Calculated properties

| crystal | symmetry | system | method | remark | Marcus barrier for electron capture in charge state 0 [eV] | E_b,p (classical, CC diagram, q = -1 before capture) [eV] | activation barrier for capture of a hole at charge -1, Marcus model [eV] |
|---|---|---|---|---|---|---|---|
| wurtzite GaN | P63mc | Ca on Ga's site, net spin 1 μB at charge 0 and 0 μB at charge -1 | DD-r2SCAN | from an extrapolated curve; such barriers missed their lab check, and real ones can be far lower | 2.13 | 0.02 | 0.01 |